First-principles data

Formula, Symmetry, Case, Theory, Remark, A_iso(²⁹Si) [MHz], Anisotropic ²⁹Si hyperfine constant b (A∥ = a + 2b) [MHz]
4H-SiC, P63mc, "Al on Si's site next to Ge on Si's site, 4H polytype, charge 0, spin 1/2, on the hexagonal site of Si and the hexagonal site of Si, about C1 symmetry, nucleus: Si with 4 C at 1.87 to 1.90 Å, 1.87 Å from the atom with the most spin", HSE06, "probably depends on the cell's size; rough, as it's sensitive to the k-mesh; the isotropic part lacks core polarization", 20.2, -2.99